r²SCAN gives Pb<sub>2</sub>CdF<sub>6</sub> (P-3m1, #164) an ε<sub>inf</sub> of 3.06, a frequency of the lowest Γ-point optical mode of 46 1/cm, a highest phonon frequency at Γ with the non-analytical term correction of 391 1/cm and a mean polar phonon frequency of 129 1/cm. r²SCAN gives MgGeTe<sub>2</sub> (R-3m, #166) an ε<sub>inf</sub> of 16.29. r²SCAN gives CuN<sub>3</sub> (cuprous azide) (Cmcm, #63) an ε<sub>inf</sub> of 5.79, a frequency of the lowest Γ-point optical mode of 45 1/cm and a highest phonon frequency at Γ with the non-analytical term correction of 2255 1/cm. r²SCAN predicts that LiSrBr<sub>3</sub> (Cmcm, #63) has an ε<sub>inf</sub> of 3.32, a frequency of the lowest Γ-point optical mode of 32 1/cm, a highest phonon frequency at Γ with the non-analytical term correction of 331 1/cm and a mean polar phonon frequency of 35 1/cm. r²SCAN gives CuScSeS (P3m1, #156) an ε<sub>inf</sub> of 9.87, a frequency of the lowest Γ-point optical mode of 89 1/cm and a highest phonon frequency at Γ with the non-analytical term correction of 329 1/cm. r²SCAN predicts that AgSb<sub>2</sub>Se<sub>3</sub>Br (C2/m, #12) has an ε<sub>inf</sub> of 13.62. r²SCAN predicts that HgCl<sub>2</sub> (mercury dichloride) (Pnma, #62) has an ε<sub>inf</sub> of 3.66. r²SCAN predicts that LiPSe<sub>3</sub> (C2/m, #12) has an ε<sub>inf</sub> of 6.81, a frequency of the lowest Γ-point optical mode of -16 1/cm and a highest phonon frequency at Γ with the non-analytical term correction of 497 1/cm. HSE06 gives Mg<sub>2</sub>GeO<sub>4</sub> (magnesium orthogermanate) (Pnma, #62) an ε<sub>inf</sub> of 2.91, a frequency of the lowest Γ-point optical mode of 74 1/cm and a highest phonon frequency at Γ with the non-analytical term correction of 879 1/cm. r²SCAN gives Li2CdTiO4 (I-42m) an ε<sub>inf</sub> of 3.63, a frequency of the lowest Γ-point optical mode of 123 1/cm and a highest phonon frequency at Γ with the non-analytical term correction of 819 1/cm. r²SCAN predicts that Sb<sub>3</sub>O<sub>3</sub>(BO<sub>3</sub>) (P6<sub>3</sub>/m, #176) has an ε<sub>inf</sub> of 3.15, a frequency of the lowest Γ-point optical mode of 16 1/cm, a highest phonon frequency at Γ with the non-analytical term correction of 1340 1/cm and a mean polar phonon frequency of 180 1/cm. r²SCAN predicts that SnICl (P2<sub>1</sub>/m, #11) has an ε<sub>inf</sub> of 5.90. r²SCAN predicts that Sr(N<sub>3</sub>)<sub>2</sub> (strontium diazide) (I4/mmm, #139) has an ε<sub>inf</sub> of 2.63, a frequency of the lowest Γ-point optical mode of 94 1/cm and a highest phonon frequency at Γ with the non-analytical term correction of 2276 1/cm. r²SCAN predicts that NaAlSi3O8 (Pc) has an ε<sub>inf</sub> of 2.31, a lowest optic-mode frequency ω<sub>opt</sub>,min of 38 1/cm and a highest phonon frequency at Γ with the non-analytical term correction of 1211 1/cm. r²SCAN gives Li2MgBr4 (Pmn21) an ε<sub>inf</sub> of 2.67, a frequency of the lowest Γ-point optical mode of 38 1/cm and a highest phonon frequency at Γ with the non-analytical term correction of 364 1/cm. r²SCAN gives CsBiBr<sub>4</sub> (P4/nbm, #125) an ε<sub>inf</sub> of 4.93. r²SCAN predicts that NaLiCu<sub>2</sub>O<sub>4</sub> (P-1, #2) has an ε<sub>inf</sub> of 5.63, a lowest optic-mode frequency ω<sub>opt</sub>,min of 130 1/cm, a highest phonon frequency at Γ with the non-analytical term correction of 726 1/cm and a vibrational frequency of lithium moving in phase with its own copies of 261 1/cm. r²SCAN gives LiScO<sub>2</sub> (lithium scandium oxide) (I4<sub>1</sub>/amd, #141) an ε<sub>inf</sub> of 3.94, a lowest optic-mode frequency ω<sub>opt</sub>,min of 149 1/cm, a highest phonon frequency at Γ with the non-analytical term correction of 767 1/cm, a highest principal index of refraction of 1.99 and a largest principal Born effective charge of Sc of 3.96 e. r²SCAN predicts that Na3Li3Sc2F12 (Ia-3d) has an ε<sub>inf</sub> of 2.00, a frequency of the lowest Γ-point optical mode of 65 1/cm and a highest phonon frequency at Γ with the non-analytical term correction of 633 1/cm. r²SCAN predicts that YCuS2 (P21/c) has an ε<sub>inf</sub> of 8.47. r²SCAN gives KICl4 (I4/mcm) an ε<sub>inf</sub> of 3.46. r²SCAN predicts that LiUO<sub>2</sub>(BO<sub>3</sub>) (P1, #1) has an ε<sub>inf</sub> of 3.84. r²SCAN predicts that OsSbAs (Pmn21) has an ε<sub>inf</sub> of 18.58, a frequency of the lowest Γ-point optical mode of 105 1/cm, a highest phonon frequency at Γ with the non-analytical term correction of 293 1/cm and an inverse effective dielectric constant (1/ε<sub>∞</sub> − 1/ε_0) of 0.0208. r²SCAN predicts that Y<sub>2</sub>PtSe<sub>2</sub> (P-3m1, #164) has an ε<sub>inf</sub> of 8.96, a lowest optic-mode frequency ω<sub>opt</sub>,min of 58 1/cm, a highest phonon frequency at Γ with the non-analytical term correction of 234 1/cm, a highest principal index of refraction of 3.20 and an average transverse effective charge of platinum of -1.91 e. r²SCAN predicts that Cs<sub>2</sub>PoSeS (Cc, #9) has an ε<sub>inf</sub> of 6.38, a frequency of the lowest Γ-point optical mode of 35 1/cm, a highest phonon frequency at Γ with the non-analytical term correction of 298 1/cm and a mean polar phonon frequency of 62 1/cm. r²SCAN gives Cs<sub>2</sub>Pb<sub>3</sub>Te<sub>3</sub>Cl<sub>2</sub> (I4/mmm, #139) an ε<sub>inf</sub> of 11.18. r²SCAN gives NH4NaI2 (P-42m) an ε<sub>inf</sub> of 3.39. r²SCAN gives LiAgSn<sub>2</sub>Te<sub>3</sub> (R3m, #160) an ε<sub>inf</sub> of 20.66, a frequency of the lowest Γ-point optical mode of 20 1/cm and a highest phonon frequency at Γ with the non-analytical term correction of 301 1/cm. r²SCAN predicts that KNaZn<sub>2</sub>P<sub>2</sub> (Pmma, #51) has an ε<sub>inf</sub> of 7.30, a lowest optic-mode frequency ω<sub>opt</sub>,min of 60 1/cm, a highest phonon frequency at Γ with the non-analytical term correction of 384 1/cm and a vibrational frequency of sodium moving in phase with its own copies of 115 1/cm. r²SCAN predicts that WMo<sub>4</sub>Te<sub>4</sub>Se<sub>6</sub> (Cm, #8) has an ε<sub>inf</sub> of 12.85, a lowest optic-mode frequency ω<sub>opt</sub>,min of 44 1/cm, a highest phonon frequency at Γ with the non-analytical term correction of 338 1/cm, a highest principal index of refraction of 4.05 and an average transverse effective charge of tungsten of -1.83 e. r²SCAN predicts that BeTiO<sub>3</sub> (beryllium titanate) (R3c, #161) has an ε<sub>inf</sub> of 5.51, a frequency of the lowest Γ-point optical mode of 137 1/cm and a highest phonon frequency at Γ with the non-analytical term correction of 1050 1/cm. r²SCAN gives Cs<sub>3</sub>LaI<sub>4</sub>Br<sub>2</sub> (P4<sub>2</sub>/m, #84) an ε<sub>inf</sub> of 3.21.